First-principles data

| compound | space group | case | theory | remark | surface energy [J/m²] |
|---|---|---|---|---|---|
| MgHg2SeTe2 | Cm | (010) surface, 4.5 Å film | PBEsol+D3 | doubtful: it includes the strain energy of another functional's geometry | 0.38 |
| Ir₈Cu | I4/mmm | (100) slab, 16.2 Å thick layer | r2SCAN | - | 3.07 |
| Ta₂VFe₃ | P6₃/mmc | (101̄0) slab, 8.4 Å thick layer | PBEsol | - | 3.36 |
| Ti₂RhC | R3̄m | (112̄0) slab, 5.9 Å thick layer | PBEsol | - | 2.58 |
| Hf₂NbGa | P4/mmm | (110) slab, 4.9 Å thick layer | PET-MAD-S 1.6 (machine-learned potential) | - | 1.92 |
| LaYS₂ | R3̄m | (112̄0) slab, 5.9 Å thick layer | r²SCAN+SOC | doubtful: it includes the strain energy of another functional's geometry | 1.09 |
| Ru₂NiCu | P4/mmm | (110) slab, 5.4 Å thick layer | vdW-DF3-opt2 | doubtful: it includes the strain energy of another functional's geometry | 2.73 |
| chalcopyrite AgInSe2 | I-42d | (110) surface, 4.3 Å film | SevenNet-0 (machine-learned potential) | - | 0.21 |
| ZnIn4P4S | R3m | (11-20) surface, 8.2 Å film | WC | doubtful: it includes the strain energy of another functional's geometry | 0.63 |
| Zr₆CO₂ | P3̄1m | (101̄0) slab, 19.5 Å thick layer | r2SCAN | - | 1.66 |
| Ti₂Pd₂GaSb | I4̄2d | (110) slab, 6.4 Å thick layer | r2SCAN | doubtful: it includes the strain energy of another functional's geometry | 1.73 |
| YScRhPt | P4mm | (110) slab, 7.0 Å thick layer | HSE06 | doubtful: it includes the strain energy of another functional's geometry | 1.26 |